At the r2SCAN+rVV10 level, the reaction NH2N(CH3)2(g) → NH2* + N(CH3)2* (dissociative adsorption; NH2 goes to the N atom and N(CH3)2 to the Al atom) at two top atoms that face each other across a trough (bare Al and bare N) on clean AlN(10-10) (1.23 nm² cell) shows a dTS(N-N) for the new bond of 1.93 angstrom, a TS bond length of the new N-Al bond of 1.95 angstrom, a N-N distance at the transition state (a bond that the reaction breaks) of 2.07 Å and a TS imaginary frequency (lower bound) of 330 1/cm.